Computed values

Q: What does LAK give for L21 InTiPd2?
A: The V/N is 17.3 Å³ per atom.